Simulation summary

Compound; Space group; Case; Theory; Remark; Result
(2-11) triclinic CrV₃Se₆ surface; P-1, #2; 3 Se termination above CrV₃; r2SCAN; -; surface energy 0.5 J/m2
Si2N2O; Cmc21; B on Si's site; r2SCAN; -; "transition level above valence band (+1/0) -0.18 eV; transition level above valence band (0/-1) 0.60 eV"
(100) orthorhombic ZrP₂ surface; Pnma, #62; 2 P termination above Zr; r2SCAN; -; work function 4.3 eV
monoclinic BaBi₂B₄O₁₀; P2₁/c, #14; potassium incorporated on the barium sublattice, in the growth environment that most promotes this defect; r2SCAN with HSE06 band edges; further charges may be stable; "formation energy with Fermi level at valence band top (charge 0) 1.31 eV; formation energy with Fermi level at valence band top (charge -1) 2.12 eV"